DFT results

HSE06@PBE run on In2SeS in P-3m1, sheet, 1 layer finished: calculated smallest direct gap = 2.552 eV
PBE run on ordered In₀.₄Ga₀.₆As in R3m, (112̄0) surface, thickness t = 6.2 Å finished: calculated smallest direct gap = 0.637 eV; vs measured: In0.4Ga0.6As (alloy, F-43m): band gap = 0.9 eV (polycrystal, direct, n-type, extrapolated to 0 K, optical absorption)
HSE06@PBE run on Bi1 Sb1 Se1 Te2 in R3m, two-dimensional crystal, 3 ML finished: calculated smallest direct gap = 0.498 eV
r2SCAN run on Ga1 In3 Se2 Te2 in C2, (100) surface, thickness t = 8.2 Å finished: calculated smallest direct gap = 1.213 eV
PBE run on Al1 Sb1, (110) surface, thickness t = 17.6 Å finished: calculated smallest direct gap = 1.294 eV; vs measured: bulk Al1 Sb1 (F-43m): smallest direct gap = 2.3 eV (300 K)
PBE0@PBE run on Ge3 Si2 Sn1 in Imm2, (010) surface, hydrogen-terminated film, 6.1 Å thick finished: calculated smallest direct gap = 2.432 eV
WC run on Bi1 K1 S2, (112̄0)-cut slab, ~10 Å thick, outermost K replaced by Rb finished: calculated smallest direct gap = 1.202 eV
PBE0@PBE run on Al1 In1 O3 in C2/m, (100) surface, thickness t = 6.3 Å finished: calculated smallest direct gap = 4.994 eV
PBE+D3 run on Ga2 In1 P1 Sb2 in Imm2, (010) surface, thickness t = 8.6 Å finished: calculated smallest direct gap = 0.198 eV
TPSS run on ordered ZnS₀.₅Se₀.₅ in R3m, (112̄0) surface, thickness t = 5.8 Å finished: calculated smallest direct gap = 2.441 eV
PBE0@PBE run on hexagonal CdS finished: calculated smallest direct gap = 2.849 eV; vs measured: band gap = 2.5 eV (wurtzite, bulk)
HSE06@PBE run on Cs2 I6 Te1 in Fm3̄m finished: calculated smallest direct gap = 2.151 eV
PBEsol run on F1 Lu1 O1 in R3̄m, (0001) surface, thickness t = 18.6 Å finished: calculated smallest direct gap = 4.807 eV
WC run on Ag1 Au1 S1 in Cmcm, (100) surface, thickness t = 8.9 Å finished: calculated smallest direct gap = 1.129 eV
HSE06 run on As1 Ga3 P1 Sb1 in Imm2, (010) surface, thickness t = 4.1 Å finished: calculated smallest direct gap = 1.640 eV
PBE run on Mg1 Pb1 S2 in Pmmn, (010) surface, thickness t = 8.5 Å finished: calculated smallest direct gap = 1.683 eV